compound & symmetry & theory & result \\
\hline
FeTa2O6 & P42/mnm & r2SCAN & shear modulus 88 GPa; Young's modulus 231 GPa \\
orthorhombic LiAl$_2$Te$_3$I & Pma2 & r²SCAN+rVV10 & magnetic moment 0.00 μB/atom \\
tetragonal Sr$_2$BeN$_2$ & I4/mmm & AFQMC on cohesion (with the RPA's size correction) & cohesive energy by AFQMC 4.24 eV per atom; share of the cohesive energy that comes from correlation 43 % \\
ZnIn2SnP4 & I-4 & r2SCAN & formation energy -0.32 eV/atom \\